Calculated properties

r²SCAN+rVV10 gives In(101) [I4/mmm] on a ZnFe₂O₄(111) [Fd-3m] substrate a shortest film–substrate distance of 2.14 Å and an interface dipole Δ of -1.20 eV.

r²SCAN+rVV10 predicts that Ti₂AlC(0001) [P6₃/mmc] on a Ca₂Sn(100) [Pnma] substrate has a shortest film–substrate distance of 2.85 Å and an interface dipole Δ of 2.80 eV.

r²SCAN+rVV10 predicts that LiRhO₂(10-14) [R-3m] on a PbTiO₃(210) [P4mm] substrate has a shortest film–substrate distance of 1.94 Å and an interface dipole Δ of -0.42 eV.

r²SCAN+rVV10 gives I41/amd Sn(110) on Pnma SrCaGe(001) a shortest film–substrate distance of 2.71 Å and an interface dipole Δ of 2.14 eV.

r²SCAN+rVV10 predicts that ScAl₃(111) [Pm-3m] on a WSe₂(0001) [P6₃/mmc] substrate has a shortest film–substrate distance of 3.35 Å and an interface dipole Δ of 0.08 eV.

r²SCAN+rVV10 gives Pa-3 CuS2(110) on P-4m2 HgCdTe2(100) [zincblende (110)] a shortest film–substrate distance of 2.46 Å and an interface dipole Δ of 0.81 eV.

r²SCAN+rVV10 predicts that LaPb₃(110) [Pm-3m] on a LaCuOSe(100) [P4/nmm] substrate has a shortest film–substrate distance of 2.34 Å and an interface dipole Δ of 0.50 eV.

r²SCAN+rVV10 predicts that Fm-3m YSb(100) on P42/mnm ZnF2(100) has a shortest film–substrate distance of 2.09 Å and an interface dipole Δ of -0.68 eV.

r²SCAN+rVV10 gives P6/mmm TaB2(10-11) on P42/nmc ZrO2(100) a shortest film–substrate distance of 2.02 Å and an interface dipole Δ of 1.54 eV.

r²SCAN+rVV10 predicts that P21/m ZrTe3(001) on P63/mmc InSe(0001) has a shortest film–substrate distance of 3.69 Å and an interface dipole Δ of -0.04 eV.

r²SCAN+rVV10 predicts that P63/mmc Ti(10-10) on Cmcm BaPdS2(010) has a shortest film–substrate distance of 2.34 Å and an interface dipole Δ of 0.82 eV.

r²SCAN+rVV10 gives YPt₃(100) [Pm-3m] on a Ca₂Sn(001) [Pnma] substrate a shortest film–substrate distance of 2.59 Å and an interface dipole Δ of 2.42 eV.

r²SCAN+rVV10 gives Fm-3m Au(100) on I4/mmm Ba3In2O6(001) a shortest film–substrate distance of 2.47 Å and an interface dipole Δ of 2.22 eV.

r²SCAN+rVV10 gives NiSi₂(110) [Fm-3m] on a MgF₂(110) [P4₂/mnm] substrate a shortest film–substrate distance of 2.31 Å and an interface dipole Δ of 0.21 eV.

r²SCAN+rVV10 gives Pbam Ru5Si3(110) on Pnma MoO3(100) a shortest film–substrate distance of 1.96 Å and an interface dipole Δ of -1.95 eV.

r²SCAN+rVV10 predicts that Pm-3n Mo3Ge(100) on P42/ncm AuI(001) has a shortest film–substrate distance of 2.64 Å and an interface dipole Δ of -0.99 eV.

r²SCAN+rVV10 predicts that Au(110) [Fm-3m] on a BaMgF₄(010) [Cmc2₁] substrate has a shortest film–substrate distance of 2.52 Å and an interface dipole Δ of 0.75 eV.

r²SCAN+rVV10 predicts that Pnma TiSi(001) on Fm-3m UN2(111) has a shortest film–substrate distance of 1.78 Å and an interface dipole Δ of -0.81 eV.

r²SCAN+rVV10 gives Cmcm TiSi2(010) on I4mm Pb2ZrTiO6(110) [perovskite (100)] a shortest film–substrate distance of 1.99 Å and an interface dipole Δ of 0.13 eV.

r²SCAN+rVV10 predicts that P63/mmc MnSb(10-10) on Pnma SrZrO3(001) has a shortest film–substrate distance of 1.98 Å and an interface dipole Δ of 1.48 eV.

r²SCAN+rVV10 predicts that MoP(0001) [P-6m2] on an Ag₂GeS₃(010) [Cmc2₁] substrate has a shortest film–substrate distance of 2.40 Å and an interface dipole Δ of -1.06 eV.

r²SCAN+rVV10 gives TiAl₃(001) [I4/mmm] on a MgSiAs₂(101) [I-42d] substrate a shortest film–substrate distance of 2.48 Å and an interface dipole Δ of -0.02 eV.

r²SCAN+rVV10 gives Pm-3m Cu3Au(110) on R-3m RbHoSe2(10-14) a shortest film–substrate distance of 2.41 Å and an interface dipole Δ of 1.52 eV.

r²SCAN+rVV10 gives MgGeP₂(100) [I-42d] on a Si₃Ge(110) [P-4m2] [diamond structure (100)] substrate, lattice match 2 a shortest cross-interface distance d_min of 2.31 Å.